Calculated properties

- ordered In0.5Al0.5Se (space group Cm), uniaxial strain ∥ [100]: -2%: PBE+D3(BJ) first-shell In bond distance (max.) 2.764 angstrom, mean transverse normal strain 1.901 %
- Au10InBi (space group C2), under biaxial strain of -1.5% in the (100) plane: PBEsol first-shell In bond distance (max.) 2.997 angstrom, (100) out-of-plane strain 1.903 %
- In2AlGaP3As (space group Pmm2): PBE first-shell In bond distance (max.) 2.633 angstrom
- Fe3Co6InAl2 (space group Immm): PBEsol first-shell In bond distance (max.) 2.873 angstrom
- In4PAs2Sb (space group Amm2), +0.8% uniaxial strain along [010]: PBE first-shell In bond distance (max.) 2.820 angstrom, mean transverse normal strain -0.218 %
- ordered Sc0.875In0.125N (space group C2/m), under biaxial strain of +0.5% in the (010) plane: PBE first-shell In bond distance (max.) 2.351 angstrom, (010) out-of-plane strain -0.238 %
- In2AlP2Sb (space group Imm2), +1.5% biaxial strain in the (100) plane: PBEsol first-shell In bond distance (max.) 2.770 angstrom, (100) out-of-plane strain -0.960 %
- Sc3In2Al3N8 (space group Cm), under biaxial strain of +1.5% in the (010) plane: PBE first-shell In bond distance (max.) 2.400 angstrom, (010) out-of-plane strain -1.298 %
- SrGa2In2 (space group Imm2), under biaxial strain of -1.6% in the (010) plane: PBE first-shell In bond distance (max.) 2.921 angstrom, (010) out-of-plane strain 1.468 %
- RbAgIn2Br8 (space group P-1), at 2 GPa: r2SCAN first-shell In bond distance (max.) 2.814 angstrom, volumetric change -7.568 %